DFT results

With r2SCAN, we obtain for an O atom (bonded to 2 In and 2 Zn; 3.11 Å from the defect) at an O vacancy (charge 0; the missing O was bonded to 2 In and 2 Zn; nearest metals Zn at 1.8 Å, In at 1.9 Å, Zn at 2.2 Å, In at 2.5 Å and In at 2.9 Å) in amorphous In-Ga-Zn oxide (In:Ga:Zn = 2:1:2) (remark: not checked against measurements; a learned potential made the glass; it may ionize in a larger cell; with the core hole its sign may differ) an initial-state O 1s binding-energy shift (relative to its element's mean in the defect-free film) of 0.38 eV and an initial-state O 1s binding-energy shift (relative to the same atom without the defect) of 0.24 eV.